First-principles data

Compound; Symmetry; Case; Theory; Calculated bandgap [eV]
eta-AuSn₄(010); Ccce, orthorhombic; 11.7 Å thin film; HSE06; 0.00
orthorhombic ZrPdGe (zirconium palladium germanide); Pnma, orthorhombic; -; HISS+SOC; 0.00
tetragonal intermetallic Zr₂PdAl₂(100); P4/mbm, tetragonal; 19.4 Å thin film; HSE12; 0.00
orthorhombic HoPtSi (holmium platinum silicide); Pnma, orthorhombic; -; GGA-PBEsol; 0.00
tetragonal Ti₂WB₂ (titanium tungsten boride); P4/mbm, tetragonal; (100) face, 6.0 Å thin film; HSE06; 0.00
monoclinic In₂Te₅ (indium telluride); C2/m, monoclinic; -; HSE06+D3; 1.21
Ca2Cu3; -; (10-10) film, about 11 Å thick, with Li for the outermost Ca; HSE06; 0.00
tetragonal SnGe₇C₂; I-4m2, tetragonal; -; LDA; 0.00
orthorhombic intermetallic Fe₅Zn; Cmmm, orthorhombic; -; GGA-PBEsol; 0.00
rhombohedral intermetallic Ba₂IrAu; R3m, rhombohedral; -; LDA; 0.00
orthorhombic intermetallic Ba₃Rh(100); Cmcm, orthorhombic; 10.6 Å thin film; HSE06; 0.00
tetragonal intermetallic Ni₃Cu(110); P4/mmm, tetragonal; 8.7 Å thin film; HSE06; 0.00
FePt3Ga; C2/c; (001) surface, 4.4 Å film; HSE06; 0.00
tetragonal CaPdAlSi₂ (calcium palladium aluminum silicide); I-4m2, tetragonal; (100) face, 8.1 Å thin film; r²SCAN; 0.00
monoclinic Pd₃PtS₈ (palladium platinum sulfide); C2/m, monoclinic; -; HSE06; 0.00
monoclinic RbAgS₃ (rubidium silver sulfide); C2/c, monoclinic; (001) face, 14.0 Å thin film; rMS-RPBEl; 2.06
tetragonal Pd₅Au₂Sb (palladium gold antimonide); I4/mmm, tetragonal; (100) face, 10.2 Å thin film; r²SCAN; 0.00
tetragonal CrTiZrN₃ (chromium titanium zirconium nitride); I4mm, tetragonal; (110) face, 8.7 Å thin film; HSE06; 0.00
monoclinic Ta₂NiSi₂ (tantalum nickel silicide); C2/m, monoclinic; -; TASK; 0.00
monoclinic W₂SeTe₃; P2₁/m, monoclinic; 2D sheet, 1 layer thick; r2SCAN+rVV10; 1.26
tetragonal intermetallic Sc₃PdGaSn; I4/mmm, tetragonal; -; HSE06; 0.00
monoclinic intermetallic Y₃Au₄Ga₂(001); C2/m, monoclinic; 7.7 Å thin film; r2SCAN+SOC; 0.00
MgZnPb6S6Se2; Imm2; -; HSE06; 0.64
monoclinic FrCdI₃ (francium cadmium iodide); C2/m, monoclinic; (001) face, 12.2 Å thin film; r²SCAN; 3.52